Calculated properties

We ran r2SCAN meta-GGA on an O atom (bonded to 1 In and 2 Ga; 2.50 Å from the defect) at interstitial H (charge +1; as a hydroxyl; nearest metals Zn at 2.2 Å, In at 2.5 Å, In at 2.6 Å, Ga at 2.6 Å and In at 2.7 Å) in amorphous InGaZnO4 (remark: not checked against measurements; a learned potential made the glass; without the cell's charged background, about 0.2 eV higher per unit of positive charge; with the core hole its sign may differ) and found that its initial-state ΔBE(O 1s) vs. the O mean in the defect-free film is 0.12 eV and its initial-state O 1s core-level binding energy shift relative to the same atom in the defect-free structure is 0.20 eV.